DFT results

HSE06 hybrid DFT predicts that Li4TiMoO6 [C2] has a calculated E_g^dir of 1.76 eV. HSE06 hybrid DFT predicts that FrAmS2 [R-3m] has a calculated E_g^dir of 1.95 eV. GW (G₀W₀@r²SCAN) gives Sb2AsS2 [C2/m] a calculated E_g^dir of 0.86 eV, a quasiparticle weight at the valence band maximum of 0.77, a CBM quasiparticle weight Z of 0.78, a calculated E_g^SOC of 0.62 eV and a calculated direct band gap with SOC of 0.81 eV. HSE06 hybrid DFT predicts that C16H15NOS [P1] has a calculated E_g^dir of 3.04 eV and a calculated E_g^SOC of 2.86 eV.